Computed values

| Crystal | Space group | Method | Remark | Energy relative to the composition-weighted average of Cs2NaAlF6 and Cs2NaAlBr6 in their Fm-3m forms [meV atom⁻¹] |
|---|---|---|---|---|
| Cs2NaAlBr5F | I4mm | r2SCAN+D3(BJ) | doubtful: the cell and its end members may not have kept one structure | 12.12 |